Computed values

With transition-state theory on r²SCAN+rVV10, we obtain for the reaction O-H* + HfCl4 → O-HfCl3* + HCl at a full inhibitor layer of bis(dimethylamino)dimethylsilane (bound by SiMe2(NMe2)2 + H* → SiC4H12N* + C2H7N; 1.8 per nm²) on a-Al₂O₃ with a surface OH coverage of 7.2 per nm² (1.11 nm² cell, gas at 10 Pa) (remark: not checked against measurements; a lower path may exist; from a constrained structure, not a true saddle; one patch of a glass that a learned potential made; the slab has a lower form; the top may be a constrained point on the way into the layer; with estimated vibrations) a Arrhenius activation energy of the reaction from the adsorbed state (250 °C) of 1.21 eV, a log10 of the prefactor of the reaction from the adsorbed state in s⁻¹ (250 °C) of 14.3, a log10 of the rate constant of the reaction from the adsorbed state in s⁻¹ (250 °C) of 2.7 and a log10 of the reaction probability per collision (250 °C) of -2.8.
Calculations on the reaction [C4H6O2]H* + RuO4 → [C4H6O2]ORuO2(OH)* at a full inhibitor layer of butanoic acid (bound by nPrCOOH + OH* → C4H7O2* + H2O; 3.4 per nm²), less one molecule per cell, on a-SiO₂ with a surface OH coverage of 4.1 per nm² (1.45 nm² cell, gas at 10 Pa) with transition-state theory on HSE06-D3(BJ)//r²SCAN+rVV10 (remark: not checked against measurements; its electronic state is in doubt; one patch of a glass that a learned potential made; the slab has a lower form; with estimated vibrations) yield a Arrhenius activation energy of the reaction from the adsorbed state (250 °C) of 0.98 eV, a log10 of the rate constant of the reaction from the adsorbed state in s⁻¹ (250 °C) of 2.8, a log10 of the reverse rate constant in s⁻¹ (250 °C) of -8.4 and a log10 of the reaction probability per collision (250 °C) of -8.8.
Calculations on the reaction N-H* + MoCl5 → N-MoCl4* + HCl at a full inhibitor layer of acetic acid (bound by AcOH + NH2* → C2H3O2* + NH3; 4.3 per nm²), less one molecule per cell, on amorphous Si3N4 with 4.3 NH2 and 4.3 NH per nm² (1.16 nm² cell, gas at 10 Pa) with transition-state theory on r²SCAN+rVV10 (remark: not checked against measurements; a higher saddle may lie on the way; from a constrained structure, not a true saddle; its edge-sharing tetrahedra may be unusually reactive; one patch of a glass that a learned potential made; the slab has a lower form; with estimated vibrations) yield a Arrhenius activation energy of the reaction from the adsorbed state (400 °C) of 0.44 eV, a log10 of the prefactor of the reaction from the adsorbed state in s⁻¹ (400 °C) of 13.2, a log10 of the rate constant of the reaction from the adsorbed state in s⁻¹ (400 °C) of 9.9 and a log10 of the reaction probability per collision (400 °C) of -0.2.
With transition-state theory on rev-vdW-DF2//r²SCAN+rVV10, we obtain for the reaction BuSH → SBu* + H* (by S-H scission; BuSH = butanethiol) on pristine Ru(0001) (1.01 nm² cell, gas at 10 Pa) (remark: this method missed its lab check on sticking probabilities) a Arrhenius activation energy of the reaction from the adsorbed state (250 °C) of 0.10 eV, a log10 of the rate constant of the reaction from the adsorbed state in s⁻¹ (250 °C) of 11.4, a log10 of the reverse rate constant in s⁻¹ (250 °C) of -2.2 and a log10 of the reaction probability per collision (250 °C) of 0.0.
With transition-state theory on r²SCAN+rVV10, we obtain for the reaction [CH3O3S]* + Mo(CO)6 → [CH3O3S]Mo(CO)5* + CO at a full inhibitor layer of methanesulfonic acid (bound by MeSO3H → CH3SO3* + ½ H2; 6.1 per nm²), less one molecule per cell, on bare W(110) (1.48 nm² cell, gas at 10 Pa) (remark: not checked against measurements; with estimated vibrations) a Arrhenius activation energy of the reaction from the adsorbed state (250 °C) of 1.25 eV, a log10 of the prefactor of the reaction from the adsorbed state in s⁻¹ (250 °C) of 10.0, a log10 of the rate constant of the reaction from the adsorbed state in s⁻¹ (250 °C) of -2.1, a log10 of the reverse rate constant in s⁻¹ (250 °C) of 4.2 and a log10 of the reaction probability per collision (250 °C) of -15.7.
With transition-state theory on rev-vdW-DF2//r²SCAN+rVV10, we obtain for the reaction HfCp(NMe2)3 → C11H22HfN3* + H* (by C-H scission; HfCp(NMe2)3 = (cyclopentadienyl)tris(dimethylamido)hafnium) at a full inhibitor layer of hexanethiol (bound by HexSH → C6H13S* + ½ H2; 6.1 per nm²), less one molecule per cell, on pristine Cu(111) (1.48 nm² cell, gas at 10 Pa) (remark: not checked against measurements; a lower path may exist; a surface atom is drawn up, over an unknown barrier; from a constrained structure, not a true saddle; with estimated vibrations) a Arrhenius activation energy of the reaction from the adsorbed state (250 °C) of 3.75 eV, a log10 of the rate constant of the reaction from the adsorbed state in s⁻¹ (250 °C) of -23.4 and a log10 of the reaction probability per collision (250 °C) of -38.5.
With transition-state theory on r²SCAN+rVV10, we obtain for the reaction Zr(NMe2)4 → C8H23N4Zr* + H* (by C-H scission, on the surface's metal atoms; Zr(NMe2)4 = tetrakis(dimethylamido)zirconium) on clean TiN(100) (1.16 nm² cell, gas at 10 Pa) (remark: this method missed its lab check on sticking probabilities; crowded by its periodic images) a Arrhenius activation energy of the reaction from the adsorbed state (250 °C) of 0.75 eV, a log10 of the prefactor of the reaction from the adsorbed state in s⁻¹ (250 °C) of 12.3, a log10 of the rate constant of the reaction from the adsorbed state in s⁻¹ (250 °C) of 5.1, a log10 of the reverse rate constant in s⁻¹ (250 °C) of 5.0 and a log10 of the reaction probability per collision (250 °C) of 0.0.
Calculations on the reaction O-H* + SiH4 → O-SiH3* + H2 on a-HfO₂ with a surface OH coverage of 6.7 per nm² (1.19 nm² cell, gas at 10 Pa) with transition-state theory on HSE06-D3(BJ)//r²SCAN+rVV10 (remark: r2SCAN+rVV10 missed its lab check on sticking probabilities; one patch of a glass that a learned potential made) yield a Arrhenius activation energy of the reaction from the adsorbed state (250 °C) of 0.83 eV, a log10 of the rate constant of the reaction from the adsorbed state in s⁻¹ (250 °C) of 3.2, a log10 of the reverse rate constant in s⁻¹ (250 °C) of 1.4 and a log10 of the reaction probability per collision (250 °C) of -7.3.